Compound; Symmetry; Case; Theory; Remark; Result
SnGe3Se4; Pm, #6; neutral vacant germanium site (Va_Ge) (site 1 of 3), 32-atom cell; rev-vdW-DF2; -; "average outward displacement of the defect's nearest neighbors 0.000 Å; maximum host-atom displacement 0.254 Å"
HfVS4; P-3m1, #164; -; PBE+D3(BJ); -; "cell parameter a 3.440 Å; lattice constant c 11.16 Å"
In3GaSe3S; -; Pb substituting for In (next to 1 In and 3 Se) in a sheet, 8.33% Pb; PBE; doubtful; WF 4.8 eV
ZnSnSb2 (zinc tin antimonide); R3m, #160; (11-20) surface, 8.9 Å film; LDA; doubtful; WF 4.6 eV
Sc3Y2AlN6; C2, #5; -; PBE; -; static εr 52
BaSrTi2O6 (BST 50/50); I4mm, #107; -; PBEsol; -; volume per atom 12 Å^3/atom
CdZn2S3; I-4m2, #119; (100) surface, 7.9 Å film; PBE+U; -; electron affinity (EA) 4.0 eV
AlCo; P-6m2; (11-20) surface, 4.1 Å film; PBE; -; WF 3.9 eV